Computed values

rev-vdW-DF2 predicts that an ordered monolayer of the thiol C6H6S (R-SH → RS* + ½ H2, R = phenyl) on bare Rh(111) (4.02 molecules per nm², 2 per cell) (remark: this kind of calculation missed its lab check; a ring has leant over, and binds through its carbons) has a monolayer thickness (top atom of the uncoated surface to top atom of the molecules, excluding H) of 4.9 Å.
rev-vdW-DF2 gives an ordered monolayer of the amine C4H11N (R-NH2 → RNH2*, R = butyl) on pristine TiN(100) (coverage 3.74 molecules nm⁻², 1 per surface cell) (remark: this kind of calculation missed its lab check) a monolayer thickness (top atom of the uncoated surface to top atom of the molecules, excluding H) of 4.8 Å.
rev-vdW-DF2 gives an ordered monolayer of the alcohol C4H10O (R-OH → RO* + H*, R = butyl, H* on a surface anion) on bare MgO(100) (3.79 molecules per nm², 1 per cell) (remark: this kind of calculation missed its lab check; protons moved, so the layer isn't quite the equation's product) a monolayer thickness (top atom of the uncoated surface to top atom of the molecules, excluding H) of 4.9 Å.
rev-vdW-DF2 gives an ordered monolayer of the amine C6H7N (R-NH2 → RNH2*, R = phenyl) on adsorbate-free Pt(111) surface (coverage 4.28 molecules nm⁻², 2 per surface cell) (remark: this kind of calculation missed its lab check; not every molecule is bonded to the surface) a monolayer thickness (top atom of the uncoated surface to top atom of the molecules, excluding H) of 5.7 Å.